DFT results

At the PBEsol ΔSCF on HSE06 geometries level, a Si atom (bonded to 4 Si at 2.33 to 2.34 Å; 2.6 Å from the defect's centre; 8.9 Å into the Si from the interface) at interstitial H (charge -1; 9.0 Å into the Si from the interface) in a stack of SiO2/Si(001) stack compressed biaxially by 1.5% (remark: atoms' shifts narrowly missed their lab check; one small model of the interface; the frozen core made Si's shifts 12% too large in test molecules) shows a core-level Si 2p binding-energy shift (relative to the mean line inside the Si without the defect) of -0.48 eV, an initial-state part of the Si 2p shift (relative to the mean line inside the Si without the defect) of -0.44 eV and a final-state (screening) part of the Si 2p shift (relative to the mean line inside the Si without the defect) of -0.04 eV.